Simulation summary

compound; system; theory; remark; result
copper germanium telluride (010) (Imm2) contact to BaAgP(10-12) (P63/mmc); -; r²SCAN+rVV10 with HSE06 band edges; this method failed a lab check: a barrier's change between two metals on one substrate; "φ_Bn 0.67 eV; φ_Bp 0.07 eV"
Sb in place of Ge or Si at the interface of NiSi0.5Ge0.5(010) on Si0.5Ge0.5(001); 1.62×10¹⁴ per cm²; r²SCAN; "an idealized interface; this method failed its lab check"; "barrier height for electrons (Φ_B,n) 0.37 eV; SBH for holes 0.23 eV"
silicon(111)/tantalum diboride interface; -; r²SCAN with HSE06 band edges; this method failed its lab check; "φ_Bn 0.50 eV; φ_Bp 0.62 eV"
La on Cd2SeTe(110); -; r²SCAN with HSE06 band edges; "this method failed a lab check: a barrier's change between two contacts on one III–V crystal; this method failed a lab check: a barrier's change between two nitrides or other such compounds on Si or Ge"; "φ_Bn -0.26 eV; φ_Bp 1.35 eV"
V3Sn(111) (Pm-3n) contact to palladium thiophosphate (0001) (P-3m1); -; r²SCAN+rVV10 with HSE06 band edges; this method failed a lab check: a barrier's change between two metals on one substrate; "φ_Bn 0.93 eV; φ_Bp 1.59 eV"
Sb on N-terminated diamond(110); -; r²SCAN with HSE06 band edges; this method failed its lab check; "φ_Bn 1.76 eV; φ_Bp 3.54 eV"
Pd4Se(001) (P-421c) contact to CaGeN2(110) (I-42d); -; r²SCAN+rVV10 with HSE06 band edges; this method failed a lab check: a barrier's change between two metals on one substrate; "φ_Bn 2.62 eV; φ_Bp 1.39 eV"
gallium phosphide (110)/triiron silicide interface; -; r²SCAN with HSE06 band edges; "this method failed a lab check: a barrier's change between two contacts on one III–V crystal; this method failed a lab check: a barrier's change between two nitrides or other such compounds on Si or Ge"; "φ_Bn 0.98 eV; φ_Bp 1.25 eV"
AlGaN2(000-1)/AuCu3 interface; -; r²SCAN with HSE06 band edges; this method failed its lab check; "φ_Bn 2.76 eV; φ_Bp 1.42 eV"
GdSi on Si(110), with segregated Au; -; r²SCAN with HSE06 band edges; "this method failed its lab check; 4f levels left out"; "φ_Bn 0.50 eV; φ_Bp 0.62 eV"
Pm-3n Nb3Te(100) on P-4m2 AlInP2(100) [zincblende (110)]; -; r²SCAN+rVV10 with HSE06 band edges; this method failed a lab check: a barrier's change between two metals on one substrate; "φ_Bn 1.03 eV; φ_Bp 1.16 eV"
aluminum(110) (Fm-3m) contact to magnesium aluminate (110) (Fd-3m); -; r²SCAN+rVV10 with HSE06 band edges; this method failed a lab check: a barrier's change between two metals on one substrate; "φ_Bn 2.90 eV; φ_Bp 4.37 eV"